Calculated properties

Within HSE06 on r²SCAN geometries, a Zn atom (with a share of the trapped electrons; neighbours O at 2.00, 2.07 and 2.14 Å; nearest metal Ga at 2.55 Å; 1.75 Å from the defect) at an O vacancy (charge 0; the missing O was bonded to 1 Ga and 2 Zn; nearest metals Ga at 1.6 Å, Zn at 1.7 Å, Zn at 2.1 Å, Zn at 2.9 Å and Ga at 3.0 Å) in low-density amorphous InGaZnO₄ (5.24 g/cm³) (remark: such values missed their lab check; a learned potential made the glass; includes a lasting rearrangement of the glass) is found to have a quadrupole coupling C_Q of ⁶⁷Zn of 21.0 MHz and a field-gradient asymmetry η of 0.76.
A Zn atom (bonded to 4 O; 3.62 Å from the defect) at an O vacancy holding one H (charge -1; as H on metal; the missing O was bonded to 3 In; nearest metals In at 2.1 Å, In at 2.1 Å, In at 2.3 Å, In at 3.5 Å and Zn at 3.5 Å) in amorphous ternary oxide containing indium and zinc in a mole ratio of 1 to 5 was studied in HSE06 on r²SCAN geometries (remark: such values missed their lab check; a learned potential made the glass; it may ionize in a larger cell; metals trap two of the electrons, and in HSE06 such forms are almost never as stable as charge +1), where its quadrupole coupling C_Q of ⁶⁷Zn equals -16.2 MHz.
A Zn atom (bonded to 4 O at 1.95 to 2.02 Å) in amorphous ternary oxide containing gallium and zinc in a mole ratio of 1 to 2 (quenched structure 2, no defects) was studied in r²SCAN with semicore states (remark: such values missed their lab check; a learned potential made the glass), where its quadrupole coupling C_Q of ⁶⁷Zn equals 8.1 MHz.
Within r2SCAN meta-GGA, a Zn atom (bonded to 4 O; to 3 O without the defect; 2.63 Å from the defect) at interstitial H (charge -1; as a hydroxyl; nearest metals Zn at 2.4 Å, Zn at 2.5 Å, Zn at 2.6 Å, Zn at 2.6 Å and Zn at 2.7 Å) in amorphous In-Zn oxide (In:Zn = 1:3) (remark: such values missed their lab check; a learned potential made the glass; it may ionize in a larger cell; metals trap two of the electrons, and in HSE06 such forms are almost never as stable as charge +1) is found to have a quadrupole coupling C_Q of ⁶⁷Zn of 26.2 MHz and a field-gradient asymmetry η of 0.49.
Within HSE06 on r²SCAN geometries, a Zn atom (bonded to 4 O at 1.92 to 2.09 Å) in amorphous In-Ga-Zn-O (In:Ga:Zn = 1:3:6) (quenched structure 3, no defects) (remark: such values missed their lab check; a learned potential made the glass) is found to have a quadrupole coupling C_Q of ⁶⁷Zn of -25.2 MHz.
A Zn atom (bonded to 4 O; 3.22 Å from the defect) at an O vacancy (charge 0; the missing O was bonded to 1 Ga and 2 Zn; nearest metals Ga at 1.6 Å, Zn at 1.6 Å, Zn at 1.7 Å, Zn at 3.2 Å and Ga at 3.3 Å) in amorphous ternary oxide containing gallium and zinc in a mole ratio of 1 to 5 was studied in r2SCAN meta-GGA (remark: such values missed their lab check; a learned potential made the glass), where its quadrupole coupling C_Q of ⁶⁷Zn equals 28.0 MHz and its field-gradient asymmetry η equals 0.46.
Within r2SCAN meta-GGA, a Zn atom (bonded to 4 O; 3.83 Å from the defect) at interstitial H (charge +1; as a hydroxyl; nearest metals Zn at 2.5 Å, Zn at 2.6 Å, In at 2.7 Å, In at 3.0 Å and Zn at 3.3 Å) in amorphous In-Ga-Zn-O (In:Ga:Zn = 5:1:6) (remark: such values missed their lab check; a learned potential made the glass) is found to have a quadrupole coupling C_Q of ⁶⁷Zn of -23.7 MHz and a field-gradient asymmetry η of 0.23.
A Zn atom (bonded to 4 O; 2.60 Å from the defect) at an O vacancy holding one H (charge +1; as H on metal; the missing O was bonded to 3 In and 1 Zn; nearest metals In at 2.0 Å, In at 2.3 Å, In at 2.5 Å, Zn at 2.6 Å and Zn at 2.6 Å) in amorphous ternary oxide containing indium and zinc in a mole ratio of 1 to 1 was studied in HSE06 on r²SCAN geometries (remark: such values missed their lab check; a learned potential made the glass; the sign means little, as η is near 1), where its quadrupole coupling C_Q of ⁶⁷Zn equals -18.9 MHz.
Within LAK on r²SCAN geometries, a Zn atom (bonded to 4 O; 3.98 Å from the defect) at interstitial H (charge -1; as H on metal; nearest metals Zn at 1.7 Å, Zn at 1.9 Å, Ga at 2.4 Å, Ga at 3.2 Å and Zn at 3.3 Å) in amorphous ternary oxide containing gallium and zinc in a mole ratio of 1 to 1 (remark: such values missed their lab check; a learned potential made the glass; usually not the lowest form at this charge) is found to have a quadrupole coupling C_Q of ⁶⁷Zn of 5.4 MHz.
A Zn atom (bonded to 4 O; 3.67 Å from the defect) at an O vacancy holding one H (charge -1; as H on metal; the missing O was bonded to 1 Ga and 2 Zn; nearest metals Ga at 1.8 Å, Zn at 2.0 Å, Zn at 2.6 Å, Zn at 3.2 Å and Zn at 3.7 Å) in amorphous In-Ga-Zn-O (In:Ga:Zn = 1:1:2) was studied in r2SCAN meta-GGA (remark: such values missed their lab check; a learned potential made the glass; it may ionize in a larger cell; metals trap two of the electrons, and in HSE06 such forms are almost never as stable as charge +1; includes a lasting rearrangement of the glass), where its quadrupole coupling C_Q of ⁶⁷Zn equals 26.9 MHz and its field-gradient asymmetry η equals 0.75.
A Zn atom (bonded to 4 O; to 5 O without the defect; 3.30 Å from the defect) at an O vacancy (charge +2; the missing O was bonded to 3 In and 1 Ga; nearest metals In at 2.0 Å, In at 2.4 Å, In at 2.7 Å, Ga at 2.9 Å and In at 3.2 Å) in amorphous In-Ga-Zn-O (In:Ga:Zn = 4:2:3) was studied in LAK on r²SCAN geometries (remark: such values missed their lab check; a learned potential made the glass), where its quadrupole coupling C_Q of ⁶⁷Zn equals 21.6 MHz.
A Zn atom (bonded to 4 O; 3.53 Å from the defect) at an O vacancy (charge 0; the missing O was bonded to 3 Ga; nearest metals Ga at 1.5 Å, Ga at 1.7 Å, Ga at 2.6 Å, Ga at 3.4 Å and Zn at 3.4 Å) in amorphous In-Ga-Zn-O (In:Ga:Zn = 1:2:1) was studied in HSE06 on r²SCAN geometries (remark: such values missed their lab check; a learned potential made the glass), where its quadrupole coupling C_Q of ⁶⁷Zn equals -22.3 MHz.
A Zn atom (bonded to 4 O; 2.58 Å from the defect) at an O vacancy holding one H (charge +1; as H on metal; the missing O was bonded to 1 In, 1 Ga and 2 Zn; nearest metals Ga at 1.8 Å, Zn at 1.9 Å, In at 2.4 Å, Zn at 2.6 Å and Ga at 3.6 Å) in amorphous In-Ga-Zn-O (In:Ga:Zn = 1:3:2) was studied in HSE06 on r²SCAN geometries (remark: such values missed their lab check; a learned potential made the glass), where its quadrupole coupling C_Q of ⁶⁷Zn equals 26.5 MHz.
Within LAK on r²SCAN geometries, a Zn atom (bonded to 4 O; 3.95 Å from the defect) at an O vacancy (charge +2; the missing O was bonded to 1 In and 3 Zn; nearest metals In at 2.0 Å, Zn at 2.4 Å, Zn at 2.4 Å, Zn at 2.5 Å and Zn at 3.1 Å) in amorphous In-Ga-Zn-O (In:Ga:Zn = 1:1:4) (remark: such values missed their lab check; a learned potential made the glass) is found to have a quadrupole coupling C_Q of ⁶⁷Zn of -24.5 MHz.
A Zn atom (bonded to 5 O; 3.34 Å from the defect) at an O vacancy holding one H (charge -1; as H on metal; the missing O was bonded to 2 In and 2 Zn; nearest metals Zn at 1.9 Å, Zn at 2.0 Å, In at 2.2 Å, In at 2.4 Å and Zn at 3.3 Å) in amorphous ternary oxide containing indium and zinc in a mole ratio of 1 to 2 was studied in r2SCAN meta-GGA (remark: such values missed their lab check; a learned potential made the glass; it may ionize in a larger cell; metals trap two of the electrons, and in HSE06 such forms are almost never as stable as charge +1; the sign means little, as η is near 1), where its quadrupole coupling C_Q of ⁶⁷Zn equals 17.8 MHz and its field-gradient asymmetry η equals 0.91.
Within HSE06 on r²SCAN geometries, a Zn atom (bonded to 5 O at 1.93 to 2.44 Å) in amorphous In-Ga-Zn-O (In:Ga:Zn = 3:1:2) (quenched structure 3, no defects) (remark: such values missed their lab check; a learned potential made the glass) is found to have a quadrupole coupling C_Q of ⁶⁷Zn of -22.1 MHz.